Computed values

| Crystal | System | Functional | Remark | Result |
|---|---|---|---|---|
| monoclinic (P21/c) ZrO2 with Al on 12.5% of the cation sites and compensating vacancies on 3.12% of the O sites | clamped to the polar phase's (001) plane at +2% biaxial strain, in its own lowest orientation, one quasi-random Zr28Al4O62 cell | r2SCAN+rVV10 | - | mean q_B(Al) 2.59 e; mean q_B(Zr) 2.67 e; mean q_B(O) -1.37 e |
| Al-doped polar orthorhombic HfO2 (Pca2₁) with Al on 12.5% of cation sites and charge-compensating vacancies on 3.12% of O sites | epitaxially strained to the (001) plane of the polar phase at -2% biaxial strain, in its own lowest-energy orientation, single Hf28Al4O62 SQS | r2SCAN+rVV10 | - | mean q_B(Al) 2.59 e; mean q_B(Hf) 2.72 e; mean q_B(O) -1.40 e |
| Al- and P-codoped o-HfO2 (Pca2₁), Al at 3.12% and P at 3.12% of the cation sublattice | stress-free, Hf30AlPO64 SQS supercell, one configuration | r2SCAN+rVV10 | a more distorted form of the stress-free polar phase is lower | mean q_B(Al) 2.59 e; mean q_B(Hf) 2.73 e; mean q_B(P) 3.83 e; mean q_B(O) -1.38 e |
| layered hexagonal phase of AlN containing boron at 4.17% and lanthanum at 4.17% of the cation sites, constrained to stay flat | stress-free, Al44B2La2N48 SQS supercell, one configuration | r2SCAN+rVV10 | - | mean q_B(Al) 2.52 e; mean q_B(B) 2.21 e; mean q_B(La) 1.79 e; mean q_B(N) -2.48 e |
| layered hexagonal phase of AlN containing gallium at 16.7% and gadolinium at 16.7% of the cation sites, constrained to stay flat | stress-free, Al32Ga8Gd8N48 SQS supercell, one configuration | r2SCAN+rVV10 | - | mean q_B(Al) 2.50 e; mean q_B(Ga) 1.64 e; mean q_B(Gd) 1.86 e; mean q_B(N) -2.25 e |
| nonpolar orthorhombic Pbcn polymorph of HfO2 at cation fractions of 6.25% Al and 3.12% W | stress-free, Hf29Al2WO64 SQS supercell, one configuration | r2SCAN+rVV10 | - | mean q_B(Al) 2.61 e; mean q_B(Hf) 2.73 e; mean q_B(W) 3.18 e; mean q_B(O) -1.37 e |